When triclinic Y2Zr5O13 (space group P-1, no. 2) is calculated with r²SCAN, the net moment is 0.00 μB/atom.
When trigonal SrCu2GeSe4 (space group P3121, no. 152) is calculated with r²SCAN, the net moment is 0.00 μB/atom.